| compound | symmetry | case | method | remark | result |
|---|---|---|---|---|---|
| NaY2Zn8In | Pmm2 | - | GGA-PBE | - | density of states within about 0.4 eV of the Fermi energy 0.503 states/eV per atom |
| AsGaIn2P2 | P3m1, #156 | - | MACE-MPA-0 (machine-learned potential) | - | G_Hill 27.15 GPa; Hill Young's modulus E_H 71.21 GPa; second-order elastic constant C11 103.8 GPa; second-order elastic constant C12 44.59 GPa; second-order elastic constant C13 37.82 GPa; second-order elastic constant C33 118.2 GPa |
| GeSSe3Sn | - | ultrathin sheet | GGA-PBEsol | doubtful | valence band maximum below the vacuum level 5.83 eV |
| CaGaO6SbSr | I-4, #82 | - | r²SCAN | - | heat of formation -2.51 eV atom⁻¹ |